the Te–Ga pair in 8-µm-thick silicon with a doping concentration of 3×10¹⁴ cm⁻³ was studied in VASP (PBE, one k-point), where its first level above the valence edge equals 0.836 eV, its last level's depth under the conduction edge equals 0.318 eV and its log10 of the dark current equals -19.2 A/cm².